Simulation summary

| Crystal | Symmetry | System | Functional | RPBE energy relative to the mixture of competing phases [meV per atom] |
|---|---|---|---|---|
| Ni₃SiSe | P2₁/m | compare: mixture | RPBE against the same mixture | 31 |
| Ti₃O₅ | C2/m | compare: mixture | RPBE against the same mixture | 5 |